DFT results

| crystal | system | theory | principal ¹⁴N hyperfine value (smallest in size) [MHz] | principal ¹⁴N hyperfine value (middle in size) [MHz] | principal ¹⁴N hyperfine value (largest in size) [MHz] | core-polarization part of the isotropic ¹⁴N hyperfine coupling [MHz] |
|---|---|---|---|---|---|---|
| β-Si₃N₄ | B incorporated on the Si sublattice, charge 0, spin 1/2, about Cs symmetry, nucleus: N with 1 B at 1.74 Å and 2 Si at 1.81 Å, with the most spin | hybrid DFT (HSE06) | -4.95 | -5.21 | 105 | -36.9 |